{"formula": "ordered Cd0.8Zn0.2S0.2Te0.8", "sg": "#5", "xc": "DFT (r2SCAN)", "a [angstrom]": 6.334, "length of lattice vector b [angstrom]": 31.63, "length of lattice vector c [angstrom]": 4.479, "theoretical density [g/cm³]": 5.533, "average nearest-neighbor distance [angstrom]": 2.708, "mean separation ⟨d⟩ between tellurium and its 4 closest neighbors [angstrom]": 2.781}
{"formula": "silver aluminum tin selenide (AgAlSnSe4)", "sg": "#74", "case": "neutral Sn vacancy, pure-element reservoirs, 28-atom supercell", "xc": "hybrid DFT (HSE06)", "remark": "doubtful: it includes the strain energy of another functional's geometry", "formation energy [eV]": 4.97}
{"formula": "manganese chromium tungsten boride (Mn2Cr3WB8)", "sg": "#5", "xc": "DFT (r2SCAN)", "remark": "doubtful: it includes the strain energy of another functional's geometry", "ΔE_mix vs. Immm MnCr2B4 and Immm MnW2B4 [meV/atom]": 2.811}
{"formula": "AgBi2O3F", "sg": "#11", "case": "(010) slab, 7.1 Å thin film", "xc": "HSEsol+SOC", "calculated smallest direct gap [eV]": 3.416}
{"formula": "yttrium boride (YB6)", "sg": "#221", "case": "Re substituting for Y, 1 of 8 replaced", "xc": "SevenNet-0 (machine-learned potential)", "substitution energy E_sub [eV]": 3.49}
{"formula": "Mg3Zn4O7", "sg": "C2", "case": "neutral O interstitial, 28-atom cell, from the pure elements", "xc": "DFT (PBEsol)", "formation energy [eV]": 1.49}
{"formula": "barium vanadium oxide (Ba2V3O9)", "sg": "#4", "case": "Rh substituting for vanadium (site 2 of 3), 1 of 6 replaced", "xc": "r²SCAN-L", "remark": "doubtful", "calculated largest E_g near the Fermi energy [eV]": 1.080}
{"formula": "Au-Zn-Al compound Au2Zn2Al", "sg": "#36", "xc": "PET-OMat-S (machine-learned potential)", "bulk modulus B [GPa]": 79}